At the DFT-PBEsol level, the point defect Bi(Si) (next to 3 Ge and 1 Sn) in Sn₅Ge₄Si₃ (space group P3m1) (1 of 9 replaced) (remark: doubtful) shows a net spin magnetisation per cell of 0.284 Bohr magnetons and a highest spin magnetic moment among all atomic sites of 0.008 Bohr magnetons.
According to DFT-PBEsol, a slab model of the (112̄0) surface of intermetallic IrCo₂Ni (ca. 8 Å thick, outermost cobalt exchanged for rhodium) has an average nearest-neighbor distance ⟨d_NN⟩ of 2.433 Å, a thickness between the outermost atoms of 6.486 Å and a nearest-neighbor distance between a substituted site and the rest of the film of 2.478 Å.
At the BLYP level, the point defect S(Se) (3-fold site) in a sheet of Bi₂Se₂Te (12.5% S doping) (remark: doubtful) shows a VBM depth below vacuum of 5.11 eV.
According to r2SCAN+D3(BJ)+SOC, intermetallic V₂Mo₂Al₃ (space group R3̄m) has an electronic density of states near the Fermi level (within about 0.4 eV) of 0.575 states/eV per atom.
At the r2SCAN+rVV10 level, the point defect Ta(Mg) in geikielite (magnesium metatitanate) (1 of 14 replaced) shows a net spin magnetisation per cell of 3 Bohr magnetons and a highest spin magnetic moment among all atomic sites of 0.401 Bohr magnetons.
According to SevenNet-l3i5 (machine-learned potential), the point defect Brᵢ⁰ in cesium diiodobromide (CsI₂Br) (space group Pnma) (32 atoms per supercell, pure elements as reference) (remark: doubtful: the cell, or its vacuum, may be too small for this result) has a defect formation energy of 0.19 eV.
At the DFT (r2SCAN) level, the point defect N(O) (site 1 of 2) in sodium neptunium oxide Na₅NpO₆ (space group C2/m) (1 of 18 replaced) shows a substitution energy E_sub of 5.23 eV.
At the DFT (LDA) level, the point defect Cl(O) in Ca₃BSbO₃ (space group P6₃/mmc) (1 of 18 replaced) (remark: doubtful) shows a net spin magnetisation per cell of 0.000 Bohr magnetons and a highest spin magnetic moment among all atomic sites of 0.000 Bohr magnetons.
According to DFT (r2SCAN), the point defect Va(V)⁰ in intermetallic VMo₇ (space group R3̄m) (supercell of 32 atoms) has an electronic density of states near the Fermi level (within about 0.4 eV) of 0.584 states/eV per atom.
At the AM05 level, In substituting for Mg in MgZr6Al (space group P4/mmm) (1 in 4) shows an electronic density of states near the Fermi level (within about 0.4 eV) of 0.935 states/eV per atom.
According to rVV10, the point defect Vac(Se)⁰ in ordered WS₁.₅Se₀.₅ (space group Imm2) (24 atoms per supercell, pure elements as reference) has a defect formation energy of 2.64 eV.
At the hybrid DFT (HSE06) level, V substituting for Mo in InMoO4F (space group C2/m) (1 in 4) shows a calculated largest spacing between adjacent energy levels near the Fermi level of 2.967 eV, a calculated HOMO-LUMO energy gap ΔE_HL of 2.214 eV, a net spin magnetisation per cell of 1 Bohr magnetons and a highest spin magnetic moment among all atomic sites of 0.759 Bohr magnetons.